Computed values

PET-OMAD-S (machine-learned potential) predicts that GaIn5S8 [I-4] (uniaxially strained by +2% along [110], zero transverse strain) has a total energy per atom referenced to zero strain of 2.298 meV/atom and a uniaxial stress (tension positive) of 1.601 GPa.
LDA gives Si2CN4 [Aea2] (+0.75% [001]/[100] shear strain) a total energy per atom referenced to zero strain of 0.194 meV/atom and a τ of 0.613 GPa.
PBEsol predicts that spinel cadmium aluminate [Fd-3m] (+3% [110]/[001] shear strain) has a total energy per atom referenced to zero strain of 2.963 meV/atom and a τ of 3.014 GPa.
r2SCAN+D3(BJ) gives CuKO [I4/mmm] (+1.5% equibiaxial strain in (001)) a total energy per atom referenced to zero strain of 2.260 meV/atom and an average of the two in-plane principal stresses (tension taken as positive) of 1.225 GPa.